DFT results

rhombohedral LaAlO3 in R-3c, Cr on Al's site, in its lowest form at each charge; r2SCAN meta-GGA (remark: rough, as the host's stress is far from linear; the supercell may bias an open shell's anisotropy; not checked against measurements); lowest principal value of the elastic dipole (positive if it expands the crystal) (charge 0) 4.7 eV; middle principal value of the elastic dipole (positive if it expands the crystal) (charge 0) 5.8 eV; highest principal value of the elastic dipole (positive if it expands the crystal) (charge 0) 5.8 eV
cubic diamond (C), substitutional Hf impurity, charge +1, spin 1/2, about Cs symmetry, nucleus: C with 4 C at 1.51 to 1.55 Å, 2.26 Å from the atom with the most spin, mean of 2 alike; r2SCAN on HSE06 geometries (remark: in a test radical the isotropic part was over 25% off the all-electron value); isotropic ¹³C hyperfine coupling a 10.4 MHz; axial ¹³C hyperfine coupling b (A∥ = a + 2b) 2.26 MHz